Calculated properties

Q: What does r2SCAN+rVV10 give for an isolated sheet of orthorhombic Sb$_2$Se$_3$ (Pnma) (N = 2 layers)?
A: The electron affinity is 4.22 eV.
As measured, Sb2Se3 (Pnma) has an electron affinity of 4.15 eV.

Task: estimate the r2SCAN result for a sheet of InGa3S4 (remark: doubtful).
Answer: electron affinity 3.80 eV

Task: estimate the r2SCAN result for the (10$\bar{1}$0) surface plane of wurtzite InSb (8.0 Å thick film).
Answer: electron affinity 3.85 eV
When InSb (cubic, F-43m) is measured, the electron affinity is 4.59 eV.

Task: estimate the PBEsol result for the (11$\bar{2}$0) surface plane of rhombohedral InGaAsBi (R3m) (13.2 Å thick film).
Answer: electron affinity 4.11 eV

Task: estimate the PBEsol result for an isolated sheet of InGaSe$_2$.
Answer: electron affinity 4.20 eV

Task: estimate the HSE06 result for the (0001) surface plane of 4H-Ge (H-capped slab of thickness 13.2 Å).
Answer: electron affinity 3.77 eV

Task: estimate the LDA result for the (11$\bar{2}$0) surface plane of trigonal InGaN$_2$ (P3m1) (10.1 Å thick film).
Answer: electron affinity 5.00 eV

Q: What does HSE06@PBE give for the (010) surface plane of monoclinic Ge$_2$N$_2$O (Cc) (8.1 Å thick film)?
A: The electron affinity is 4.35 eV.

Q: What does PBEsol give for the (110) surface plane of Si (H-capped slab of thickness 11.5 Å)?
A: The electron affinity is 3.79 eV.

Task: estimate the PBE result for the (11$\bar{2}$0) surface plane of trigonal Ga$_2$AlPAs$_2$ (P3m1) (10.0 Å thick film).
Answer: electron affinity 4.27 eV

Q: What does revPBE+D3(BJ) give for a sheet of In2SeS (P3m1) (4 layers) (remark: doubtful)?
A: The electron affinity is 4.49 eV.

Q: What does revPBE+D3(BJ) give for the (001) surface plane of monoclinic AlPO$_4$ (P2$_1$) (4.5 Å thick film)?
A: The electron affinity is 2.48 eV.

Q: What does HSE06@PBE give for the (010) surface of In2GaAlAs4 (Cm) (10.5 Å film)?
A: The electron affinity is 3.95 eV.

Task: estimate the HSE06 result for the (001) surface plane of alpha-cristobalite SiO$_2$ (6.9 Å thick film).
Answer: electron affinity 3.80 eV
When SiO2 (phase not stated) is measured, the electron affinity is 0.9 eV.

Task: estimate the MS2 result for the (010) surface plane of monoclinic GaAl$_2$As$_2$P (Cm) (8.0 Å thick film).
Answer: electron affinity 4.16 eV

Task: estimate the PBE result for the (100) surface plane of orthorhombic HfSnO$_4$ (Cmmm) (10.3 Å thick film).
Answer: electron affinity 6.22 eV